DFT results

Fe$_{4}$Co(001) surface [C2/m] (slab thickness = 10.3 Å) was studied in DFT-PBEsol (remark: doubtful), where its average DOS within approximately ±0.2 eV of the Fermi level equals 2.095 states/eV per atom.